Simulation summary

compound & space group & theory & E_form [eV/atom] \\
\hline
hexagonal PdTiGe & P-6m2, no. 187 & r²SCAN & -0.66 \\